DFT results

Calculations on triclinic P8TeSe11 (P1) with DFT (LDA) (remark: doubtful) yield a directional harmonic mean hole mass ⟨1/m_h*⟩⁻¹ of 2.108 m_0.
With PBEsol+DMFT, we obtain for Cu6Fe2ZrS8 (P-4m2) (remark: not the ground state) a largest screened d-shell local moment in the paramagnetic phase of 2.709 μ_B and a maximum equal-time d-shell moment of 2.924 μ_B.
Calculations on rhombohedral CuMg3O4 (R-3m) (constrained to the CdMg3O4 lattice) with DFT-PBEsol yield a D(E) averaged from about 0.2 eV below to about 0.2 eV above E_F of 0.520 states/eV per atom, a degree of spin polarisation around E_F of -99.98 % and a maximum local spin moment of 0.616 μ_B.
Calculations on trigonal Nb4Mo3Ni2 (P-3m1) (ε = -2.25% along [1-100], all other strain components zero) with DFT-HSE06 yield a D(E) averaged from about 0.2 eV below to about 0.2 eV above E_F of 0.625 states/eV per atom, a strain energy per atom of 8.460 meV per atom and a uniaxial stress (+ tensile, − compressive) of -8.014 GPa.